Compound, System, Functional, Remark, "Log10 of the reaction probability per collision from the gas (300 °C, if the layer doesn't block it)"
conversion of surface-bound N2O to surface-bound N2 and one O adatom on Mo(110) with acac preadsorbed at an areal density of 2.3 nm⁻², "1.75 nm² cell, acac: acetylacetonate", harmonic transition-state theory on RPBE//rev-vdW-DF2, "the layer has a lower arrangement that the search missed; the layer rearranges into a higher form than its reference, and a lower one may exist", 0.0
"C54-TiSi2(111) surface step SiH4(a) → SiH3(a) + H(a) (Si-terminated, 10.3 CH3/nm² preadsorbed)", A = 1.36 nm², harmonic transition-state theory on r2SCAN+rVV10//rev-vdW-DF2, the same calculation in rev-vdW-DF2 missed its lab check on clean surfaces' barriers; the layer has a lower arrangement that the search missed; the surface itself rearranges; may include a further rebuilding of the surface, -8.6
the reaction Rh(C2H4)2(acac)* → Rh(CH3C(O)CHC(CH2)O)(C2H4)2* + H* on Rh(111) precovered with 10.2 O per nm², "1.57 nm² cell, acac: acetylacetonate", harmonic transition-state theory on optB88-vdW//rev-vdW-DF2, "the same calculation in rev-vdW-DF2 missed its lab check on clean surfaces' barriers; any barrier to entering the layer is left out; may be too fast, as any rise to the separated fragments isn't counted", -1.5
the reaction SiH3Cl* → SiH2Cl* + H* on Si-terminated CoSi2(111) precovered with 1.8 PF3 per nm², 1.12 nm² cell, harmonic transition-state theory on optB88-vdW//rev-vdW-DF2, the same calculation in rev-vdW-DF2 missed its lab check on clean surfaces' barriers; any barrier to entering the layer is left out; the saddle is mainly another motion than the bond's breaking; DFT didn't follow the whole path, -3.9
*AlH(CH3)2 decomposition to *AlH(CH3) + *CH3 over the Al-terminated (110) facet of Al3Ta already covered by 5.7 I adatoms per nm², A = 1.4 nm², harmonic transition-state theory on r2SCAN+rVV10//rev-vdW-DF2, "the same calculation in rev-vdW-DF2 missed its lab check on clean surfaces' barriers; the layer rearranges into a higher form than its reference, and a lower one may exist; any barrier to entering the layer is left out; only an estimate, as no saddle converged; further bonds break past the saddle", 0.0
Ir(CH2CHCH2)(CO)3* → Ir(CH2CCH2)(CO)3* + H* on Ir(111) precovered with 3.1 CH2CHCH2/nm², A = 1.61 nm², harmonic transition-state theory on optB88-vdW//rev-vdW-DF2, "the same calculation in rev-vdW-DF2 missed its lab check on clean surfaces' barriers; the barrier may be far too high, as the path may not begin at the reactant's lowest pose; may be too fast, as any rise to the separated fragments isn't counted", 0.0
reaction N2H4* → 2 NH2* on Ru(10-15) precovered with 1.2 dmpd per nm², "1.69 nm² cell, dmpd: 2,4-dimethylpentadienyl", harmonic transition-state theory on rev-vdW-DF2, this method missed its lab check on clean surfaces' barriers; any barrier to entering the layer is left out, 0.0
reaction Ni(dmap)2* → Ni(dmap)* + dmap* on Al/Ni-terminated NiAl(110) precovered with 4.9 C2H5 per nm², "1.64 nm² cell, dmap: 1-dimethylamino-2-propoxide", harmonic transition-state theory on RPBE//rev-vdW-DF2, "the layer rearranges into a higher form than its reference, and a lower one may exist; any barrier to entering the layer is left out; the saddle is mainly another motion than the bond's breaking; may be too fast, as any rise to the separated fragments isn't counted; DFT didn't follow the whole path", -29.7
cleavage of SiH2I2* into SiHI2* + H* on a tetragonal MoSi2(112) slab terminated by Si and pre-covered by 9.7 CO per nm², A = 1.24 nm², harmonic transition-state theory on optB88-vdW//rev-vdW-DF2, "the same calculation in rev-vdW-DF2 missed its lab check on clean surfaces' barriers; the layer has a lower arrangement that the search missed; the surface itself rearranges; counts from the reactant's rearranged layer; the top may be too high, as its layer is in a higher form than the reactant's; may include a further rebuilding of the surface", -29.9
"Si2Cl6* → SiCl2SiCl3* + Cl* on F-precovered, Si-terminated NbSi2(10-12) (13.7 F/nm²)", A = 1.53 nm², harmonic transition-state theory on RPBE//rev-vdW-DF2, "the surface itself rearranges; may include a further rebuilding of the surface; may be too fast, as any rise to the separated fragments isn't counted", -31.4
reaction HF* → F* + H* on Si-terminated PtSi(011) (axes b < a < c) precovered with 5.7 F per nm², A = 1.58 nm², harmonic transition-state theory on rev-vdW-DF2, "this method missed its lab check on clean surfaces' barriers; the surface itself rearranges; counts from the reactant's rearranged layer; the top may be too high, as its layer is in a higher form than the reactant's", -9.5
the reaction Cu(hfac)(cod)* → Cu(CF3C(O)CC(CF3)O)(cod)* + H* on Al-terminated θ-CuAl2(001) precovered with 3.8 C2H5 per nm², "1.83 nm² cell, cod: 1,5-cyclooctadiene, hfac: hexafluoroacetylacetonate", harmonic transition-state theory on RPBE//rev-vdW-DF2, "the surface itself rearranges; the layer rearranges into a higher form than its reference, and a lower one may exist; may be too fast, as any rise to the separated fragments isn't counted", -39.7